First-principles data

* B4 MgSe, (10-10) surface plane, 3.7 Å film: PBEsol γ_surf 0.40 J/m2
* NbW2MoSi8 in Cmmm, (010) surface, 7.9 Å film: PBE (remark: doubtful: it includes the strain energy of another functional's geometry) γ_surf 2.28 J/m2
* Nb2SC MAX phase in P63/mmc, (11-20) surface, 4.9 Å film: PBE (remark: doubtful: it includes the strain energy of another functional's geometry) γ_surf 1.80 J/m2
* CuAsN2 in I-42d, (110) surface, 8.0 Å film: LDA γ_surf 1.18 J/m2